First-principles data

At the HSE06 + SOC level, p-type transport in H6LaO6P3 [P-1] shows a Seebeck coefficient at 600 K and a carrier concentration of 1e+18 cm⁻³ of 695 μV K⁻¹, a Seebeck coefficient at 600 K and a carrier concentration of 1e+19 cm⁻³ of 496 μV K⁻¹, a Seebeck coefficient at 600 K and a carrier concentration of 1e+20 cm⁻³ of 299 μV K⁻¹ and a Seebeck coefficient at 600 K and a carrier concentration of 1e+21 cm⁻³ of 105 μV K⁻¹.
According to r2SCAN + SOC, p-type transport in H4Na2Pt [I4/mmm] has a Seebeck coefficient at 600 K and a carrier concentration of 1e+18 cm⁻³ of 794 μV K⁻¹, a Seebeck coefficient at 600 K and a carrier concentration of 1e+19 cm⁻³ of 596 μV K⁻¹, a Seebeck coefficient at 600 K and a carrier concentration of 1e+20 cm⁻³ of 397 μV K⁻¹ and a Seebeck coefficient at 600 K and a carrier concentration of 1e+21 cm⁻³ of 200 μV K⁻¹.
At the HSE06 + SOC level, conduction-band electrons in Bi6CaO20V4 [P-1] (remark: The electrons are so heavy that they may hop rather than move in bands, which the calculation assumes) shows a Seebeck coefficient at 600 K and a carrier concentration of 1e+18 cm⁻³ of -737 μV K⁻¹, a Seebeck coefficient at 600 K and a carrier concentration of 1e+19 cm⁻³ of -539 μV K⁻¹, a Seebeck coefficient at 600 K and a carrier concentration of 1e+20 cm⁻³ of -340 μV K⁻¹ and a Seebeck coefficient at 600 K and a carrier concentration of 1e+21 cm⁻³ of -138 μV K⁻¹.
According to r2SCAN + SOC, p-type transport in Cu2P2Zr [P-3m1] (remark: The undoped crystal's own electrons and holes change the coefficient by 10 μV/K or more up to 10²¹ per cm³ at 300 K, up to 10²¹ at 600 K and up to 10²¹ at 900 K, and the second set's often at heavier doping and lower temperature too. Those values, of which some even have their sign reversed, hang on the overlap, and on giving electrons and holes the same relaxation time. r2SCAN can close a real gap. HSE06 gives these bands no gap) has a Seebeck coefficient at 600 K and a carrier concentration of 1e+18 cm⁻³ of -3 μV K⁻¹, a Seebeck coefficient at 600 K and a carrier concentration of 1e+19 cm⁻³ of -3 μV K⁻¹, a Seebeck coefficient at 600 K and a carrier concentration of 1e+20 cm⁻³ of -2 μV K⁻¹ and a Seebeck coefficient at 600 K and a carrier concentration of 1e+21 cm⁻³ of 6 μV K⁻¹.
According to r2SCAN + SOC, p-type transport in pyrite FeS2 [Pa-3] (remark: The undoped crystal's own electrons and holes change the coefficient by 10 μV/K or more up to 10¹⁸ per cm³ at 600 K and up to 10²⁰ at 900 K, and the second set's often at heavier doping and lower temperature too. Those values, of which some even have their sign reversed, hang on the gap, and on giving electrons and holes the same relaxation time. r2SCAN usually makes a gap too narrow; The holes are so heavy that they may hop rather than move in bands, which the calculation assumes) has a Seebeck coefficient at 600 K and a carrier concentration of 1e+18 cm⁻³ of 785 μV K⁻¹, a Seebeck coefficient at 600 K and a carrier concentration of 1e+19 cm⁻³ of 749 μV K⁻¹, a Seebeck coefficient at 600 K and a carrier concentration of 1e+20 cm⁻³ of 553 μV K⁻¹ and a Seebeck coefficient at 600 K and a carrier concentration of 1e+21 cm⁻³ of 354 μV K⁻¹.
At the r2SCAN + SOC level, p-type transport in B2O6ScY [R-3] shows a Seebeck coefficient at 600 K and a carrier concentration of 1e+18 cm⁻³ of 803 μV K⁻¹, a Seebeck coefficient at 600 K and a carrier concentration of 1e+19 cm⁻³ of 605 μV K⁻¹, a Seebeck coefficient at 600 K and a carrier concentration of 1e+20 cm⁻³ of 407 μV K⁻¹ and a Seebeck coefficient at 600 K and a carrier concentration of 1e+21 cm⁻³ of 214 μV K⁻¹.
At the r2SCAN + SOC level, p-type transport in Ba2O21Ta6Te2 [C2/m] shows a Seebeck coefficient at 600 K and a carrier concentration of 1e+18 cm⁻³ of 789 μV K⁻¹, a Seebeck coefficient at 600 K and a carrier concentration of 1e+19 cm⁻³ of 591 μV K⁻¹, a Seebeck coefficient at 600 K and a carrier concentration of 1e+20 cm⁻³ of 393 μV K⁻¹ and a Seebeck coefficient at 600 K and a carrier concentration of 1e+21 cm⁻³ of 197 μV K⁻¹.
At the HSE06 + SOC level, p-type transport in xenotime O4PY shows a Seebeck coefficient at 600 K and a carrier concentration of 1e+18 cm⁻³ of 799 μV K⁻¹, a Seebeck coefficient at 600 K and a carrier concentration of 1e+19 cm⁻³ of 601 μV K⁻¹, a Seebeck coefficient at 600 K and a carrier concentration of 1e+20 cm⁻³ of 405 μV K⁻¹ and a Seebeck coefficient at 600 K and a carrier concentration of 1e+21 cm⁻³ of 227 μV K⁻¹.
At the HSE06 + SOC level, p-type transport in S3Sb2 [C2/m] shows a Seebeck coefficient at 600 K and a carrier concentration of 1e+18 cm⁻³ of 698 μV K⁻¹, a Seebeck coefficient at 600 K and a carrier concentration of 1e+19 cm⁻³ of 500 μV K⁻¹, a Seebeck coefficient at 600 K and a carrier concentration of 1e+20 cm⁻³ of 303 μV K⁻¹ and a Seebeck coefficient at 600 K and a carrier concentration of 1e+21 cm⁻³ of 109 μV K⁻¹.
At the r2SCAN + SOC level, p-type transport in AsBaFZn [P4/nmm] (remark: The undoped crystal's own electrons and holes change the coefficient by 10 μV/K or more up to 10¹⁸ per cm³ at 600 K and up to 10¹⁹ at 900 K, and the second set's often at heavier doping and lower temperature too. Those values, of which some even have their sign reversed, hang on the gap, and on giving electrons and holes the same relaxation time. r2SCAN usually makes a gap too narrow. HSE06 gives these bands a gap of 0.91 eV) shows a Seebeck coefficient at 600 K and a carrier concentration of 1e+18 cm⁻³ of 323 μV K⁻¹, a Seebeck coefficient at 600 K and a carrier concentration of 1e+19 cm⁻³ of 403 μV K⁻¹, a Seebeck coefficient at 600 K and a carrier concentration of 1e+20 cm⁻³ of 222 μV K⁻¹ and a Seebeck coefficient at 600 K and a carrier concentration of 1e+21 cm⁻³ of 80 μV K⁻¹.
At the r2SCAN + SOC level, conduction-band electrons in Ca2O8Ti3 [C2/m] shows a Seebeck coefficient at 600 K and a carrier concentration of 1e+18 cm⁻³ of -766 μV K⁻¹, a Seebeck coefficient at 600 K and a carrier concentration of 1e+19 cm⁻³ of -568 μV K⁻¹, a Seebeck coefficient at 600 K and a carrier concentration of 1e+20 cm⁻³ of -371 μV K⁻¹ and a Seebeck coefficient at 600 K and a carrier concentration of 1e+21 cm⁻³ of -182 μV K⁻¹.
At the HSE06 + SOC level, conduction-band electrons in CaGeO8P2 [C2/c] shows a Seebeck coefficient at 600 K and a carrier concentration of 1e+18 cm⁻³ of -547 μV K⁻¹, a Seebeck coefficient at 600 K and a carrier concentration of 1e+19 cm⁻³ of -351 μV K⁻¹, a Seebeck coefficient at 600 K and a carrier concentration of 1e+20 cm⁻³ of -175 μV K⁻¹ and a Seebeck coefficient at 600 K and a carrier concentration of 1e+21 cm⁻³ of -91 μV K⁻¹.
At the r2SCAN + SOC level, p-type transport in BaC2O6Sr [C2/c] shows a Seebeck coefficient at 600 K and a carrier concentration of 1e+18 cm⁻³ of 742 μV K⁻¹, a Seebeck coefficient at 600 K and a carrier concentration of 1e+19 cm⁻³ of 544 μV K⁻¹, a Seebeck coefficient at 600 K and a carrier concentration of 1e+20 cm⁻³ of 346 μV K⁻¹ and a Seebeck coefficient at 600 K and a carrier concentration of 1e+21 cm⁻³ of 149 μV K⁻¹.
At the HSE06 + SOC level, electrons in RbSbBrF3 [P-1] shows a Seebeck coefficient at 600 K and a carrier concentration of 1e+18 cm⁻³ of -599 μV K⁻¹, a Seebeck coefficient at 600 K and a carrier concentration of 1e+19 cm⁻³ of -402 μV K⁻¹, a Seebeck coefficient at 600 K and a carrier concentration of 1e+20 cm⁻³ of -215 μV K⁻¹ and a Seebeck coefficient at 600 K and a carrier concentration of 1e+21 cm⁻³ of -77 μV K⁻¹.
At the HSE06 + SOC level, holes in AgGaSeS [I212121] shows a Seebeck coefficient at 600 K and a carrier concentration of 1e+18 cm⁻³ of 672 μV K⁻¹, a Seebeck coefficient at 600 K and a carrier concentration of 1e+19 cm⁻³ of 476 μV K⁻¹, a Seebeck coefficient at 600 K and a carrier concentration of 1e+20 cm⁻³ of 290 μV K⁻¹ and a Seebeck coefficient at 600 K and a carrier concentration of 1e+21 cm⁻³ of 140 μV K⁻¹.
At the HSE06 + SOC level, conduction-band electrons in Ag2BFO2 [Cmcm] shows a Seebeck coefficient at 600 K and a carrier concentration of 1e+18 cm⁻³ of -553 μV K⁻¹, a Seebeck coefficient at 600 K and a carrier concentration of 1e+19 cm⁻³ of -356 μV K⁻¹, a Seebeck coefficient at 600 K and a carrier concentration of 1e+20 cm⁻³ of -171 μV K⁻¹ and a Seebeck coefficient at 600 K and a carrier concentration of 1e+21 cm⁻³ of -49 μV K⁻¹.
At the HSE06 + SOC level, p-type transport in H6N2Se4Zn [P2_1] shows a Seebeck coefficient at 600 K and a carrier concentration of 1e+18 cm⁻³ of 703 μV K⁻¹, a Seebeck coefficient at 600 K and a carrier concentration of 1e+19 cm⁻³ of 505 μV K⁻¹, a Seebeck coefficient at 600 K and a carrier concentration of 1e+20 cm⁻³ of 309 μV K⁻¹ and a Seebeck coefficient at 600 K and a carrier concentration of 1e+21 cm⁻³ of 126 μV K⁻¹.
According to r2SCAN + SOC, conduction-band electrons in In2S3Si [P-1] (remark: The undoped crystal's own electrons and holes change the coefficient by 10 μV/K or more up to 10¹⁸ per cm³ at 900 K, and the second set's often at heavier doping and lower temperature too. Those values hang on the gap, and on giving electrons and holes the same relaxation time. r2SCAN usually makes a gap too narrow. HSE06 gives these bands a gap of 1.02 eV) has a Seebeck coefficient at 600 K and a carrier concentration of 1e+18 cm⁻³ of -595 μV K⁻¹, a Seebeck coefficient at 600 K and a carrier concentration of 1e+19 cm⁻³ of -399 μV K⁻¹, a Seebeck coefficient at 600 K and a carrier concentration of 1e+20 cm⁻³ of -208 μV K⁻¹ and a Seebeck coefficient at 600 K and a carrier concentration of 1e+21 cm⁻³ of -70 μV K⁻¹.
According to r2SCAN + SOC, conduction-band electrons in half-Heusler FeTeTi (remark: The undoped crystal's own electrons and holes change the coefficient by 10 μV/K or more up to 10¹⁸ per cm³ at 900 K, and the second set's often at heavier doping and lower temperature too. Those values hang on the gap, and on giving electrons and holes the same relaxation time. r2SCAN usually makes a gap too narrow) has a Seebeck coefficient at 600 K and a carrier concentration of 1e+18 cm⁻³ of -666 μV K⁻¹, a Seebeck coefficient at 600 K and a carrier concentration of 1e+19 cm⁻³ of -469 μV K⁻¹, a Seebeck coefficient at 600 K and a carrier concentration of 1e+20 cm⁻³ of -279 μV K⁻¹ and a Seebeck coefficient at 600 K and a carrier concentration of 1e+21 cm⁻³ of -145 μV K⁻¹.
At the HSE06 + SOC level, conduction-band electrons in BiF3N2 [P2_1/m] shows a Seebeck coefficient at 600 K and a carrier concentration of 1e+18 cm⁻³ of -748 μV K⁻¹, a Seebeck coefficient at 600 K and a carrier concentration of 1e+19 cm⁻³ of -549 μV K⁻¹, a Seebeck coefficient at 600 K and a carrier concentration of 1e+20 cm⁻³ of -351 μV K⁻¹ and a Seebeck coefficient at 600 K and a carrier concentration of 1e+21 cm⁻³ of -152 μV K⁻¹.
At the HSE06 + SOC level, p-type transport in BiF7Si [P2_1] shows a Seebeck coefficient at 600 K and a carrier concentration of 1e+18 cm⁻³ of 700 μV K⁻¹, a Seebeck coefficient at 600 K and a carrier concentration of 1e+19 cm⁻³ of 502 μV K⁻¹, a Seebeck coefficient at 600 K and a carrier concentration of 1e+20 cm⁻³ of 305 μV K⁻¹ and a Seebeck coefficient at 600 K and a carrier concentration of 1e+21 cm⁻³ of 119 μV K⁻¹.
According to HSE06 + SOC, conduction-band electrons in Se4SnTe [P2/m] has a Seebeck coefficient at 600 K and a carrier concentration of 1e+18 cm⁻³ of 0 μV K⁻¹, a Seebeck coefficient at 600 K and a carrier concentration of 1e+19 cm⁻³ of -148 μV K⁻¹ and a Seebeck coefficient at 600 K and a carrier concentration of 1e+20 cm⁻³ of -101 μV K⁻¹.
According to HSE06 + SOC, p-type transport in Ag2Ga2STe3 [C2] has a Seebeck coefficient at 600 K and a carrier concentration of 1e+18 cm⁻³ of 539 μV K⁻¹, a Seebeck coefficient at 600 K and a carrier concentration of 1e+19 cm⁻³ of 347 μV K⁻¹, a Seebeck coefficient at 600 K and a carrier concentration of 1e+20 cm⁻³ of 189 μV K⁻¹ and a Seebeck coefficient at 600 K and a carrier concentration of 1e+21 cm⁻³ of 85 μV K⁻¹.
At the r2SCAN + SOC level, p-type transport in BiSbTe3 [P2_1/m] (remark: The undoped crystal's own electrons and holes change the coefficient by 10 μV/K or more up to 10¹⁸ per cm³ at 300 K, up to 10²⁰ at 600 K and up to 10²⁰ at 900 K, and the second set's often at heavier doping and lower temperature too. Those values, of which some even have their sign reversed, hang on the gap, and on giving electrons and holes the same relaxation time. r2SCAN usually makes a gap too narrow. HSE06 gives these bands a gap of 0.33 eV) shows a Seebeck coefficient at 600 K and a carrier concentration of 1e+18 cm⁻³ of -26 μV K⁻¹, a Seebeck coefficient at 600 K and a carrier concentration of 1e+19 cm⁻³ of 76 μV K⁻¹, a Seebeck coefficient at 600 K and a carrier concentration of 1e+20 cm⁻³ of 259 μV K⁻¹ and a Seebeck coefficient at 600 K and a carrier concentration of 1e+21 cm⁻³ of 98 μV K⁻¹.
According to r2SCAN + SOC, conduction-band electrons in HfS5Sc2 [Cmcm] has a Seebeck coefficient at 600 K and a carrier concentration of 1e+18 cm⁻³ of -670 μV K⁻¹, a Seebeck coefficient at 600 K and a carrier concentration of 1e+19 cm⁻³ of -473 μV K⁻¹, a Seebeck coefficient at 600 K and a carrier concentration of 1e+20 cm⁻³ of -283 μV K⁻¹ and a Seebeck coefficient at 600 K and a carrier concentration of 1e+21 cm⁻³ of -135 μV K⁻¹.
At the r2SCAN + SOC level, holes in HfTiO4 [P-1] shows a Seebeck coefficient at 600 K and a carrier concentration of 1e+18 cm⁻³ of 798 μV K⁻¹, a Seebeck coefficient at 600 K and a carrier concentration of 1e+19 cm⁻³ of 600 μV K⁻¹, a Seebeck coefficient at 600 K and a carrier concentration of 1e+20 cm⁻³ of 403 μV K⁻¹ and a Seebeck coefficient at 600 K and a carrier concentration of 1e+21 cm⁻³ of 220 μV K⁻¹.
At the HSE06 + SOC level, conduction-band electrons in BCu2GaS4 [I-4] shows a Seebeck coefficient at 600 K and a carrier concentration of 1e+18 cm⁻³ of -582 μV K⁻¹, a Seebeck coefficient at 600 K and a carrier concentration of 1e+19 cm⁻³ of -388 μV K⁻¹, a Seebeck coefficient at 600 K and a carrier concentration of 1e+20 cm⁻³ of -222 μV K⁻¹ and a Seebeck coefficient at 600 K and a carrier concentration of 1e+21 cm⁻³ of -101 μV K⁻¹.
According to HSE06 + SOC, conduction-band electrons in CaIn4Ir [Pmma] has a Seebeck coefficient at 600 K and a carrier concentration of 1e+18 cm⁻³ of 2 μV K⁻¹, a Seebeck coefficient at 600 K and a carrier concentration of 1e+19 cm⁻³ of 2 μV K⁻¹, a Seebeck coefficient at 600 K and a carrier concentration of 1e+20 cm⁻³ of 2 μV K⁻¹ and a Seebeck coefficient at 600 K and a carrier concentration of 1e+21 cm⁻³ of 5 μV K⁻¹.
At the HSE06 + SOC level, conduction-band electrons in Ag6AsS6Sb [R3] shows a Seebeck coefficient at 600 K and a carrier concentration of 1e+18 cm⁻³ of -584 μV K⁻¹, a Seebeck coefficient at 600 K and a carrier concentration of 1e+19 cm⁻³ of -387 μV K⁻¹, a Seebeck coefficient at 600 K and a carrier concentration of 1e+20 cm⁻³ of -202 μV K⁻¹ and a Seebeck coefficient at 600 K and a carrier concentration of 1e+21 cm⁻³ of -75 μV K⁻¹.
At the r2SCAN + SOC level, conduction-band electrons in AgO3Ta [P4/mbm] shows a Seebeck coefficient at 600 K and a carrier concentration of 1e+18 cm⁻³ of -665 μV K⁻¹, a Seebeck coefficient at 600 K and a carrier concentration of 1e+19 cm⁻³ of -468 μV K⁻¹, a Seebeck coefficient at 600 K and a carrier concentration of 1e+20 cm⁻³ of -274 μV K⁻¹ and a Seebeck coefficient at 600 K and a carrier concentration of 1e+21 cm⁻³ of -106 μV K⁻¹.
At the r2SCAN + SOC level, conduction-band electrons in ordered Zr0.5Ti0.5O2 [I4_1/a] shows a Seebeck coefficient at 600 K and a carrier concentration of 1e+18 cm⁻³ of -801 μV K⁻¹, a Seebeck coefficient at 600 K and a carrier concentration of 1e+19 cm⁻³ of -603 μV K⁻¹, a Seebeck coefficient at 600 K and a carrier concentration of 1e+20 cm⁻³ of -405 μV K⁻¹ and a Seebeck coefficient at 600 K and a carrier concentration of 1e+21 cm⁻³ of -209 μV K⁻¹.
According to r2SCAN + SOC, conduction-band electrons in AuO [C2/c] (remark: The undoped crystal's own electrons and holes change the coefficient by 10 μV/K or more up to 10²¹ per cm³ at 300 K, up to 10²¹ at 600 K and up to 10²¹ at 900 K, and the second set's often at heavier doping and lower temperature too. Those values hang on the overlap, and on giving electrons and holes the same relaxation time. r2SCAN can close a real gap. HSE06 gives these bands a gap of 0.08 eV) has a Seebeck coefficient at 600 K and a carrier concentration of 1e+18 cm⁻³ of -5 μV K⁻¹, a Seebeck coefficient at 600 K and a carrier concentration of 1e+19 cm⁻³ of -5 μV K⁻¹, a Seebeck coefficient at 600 K and a carrier concentration of 1e+20 cm⁻³ of -10 μV K⁻¹ and a Seebeck coefficient at 600 K and a carrier concentration of 1e+21 cm⁻³ of -49 μV K⁻¹.